Calculated properties

Crystal & Case & Theory & Remark & Mean bond length ⟨r⟩ of the stretching bonds [Å] \\
\hline
hydroxylated (0001) surface of α-Al$_2$O$_3$ at a bridging OH coverage of 15.3 nm⁻² & band of the symmetric Si-Cl stretch of Cl bonded to Si (mixed with the motion of the slab's own bonds; skeletal bend at Al bonded to six O; one mode per cell) at the reacting site after the step O-H* + Si(nPr)Cl3 → O-Si(nPr)Cl2* + HCl, A$_{cell}$ = 1.4 nm² & PBEsol & the product may have lower forms & 2.111 \\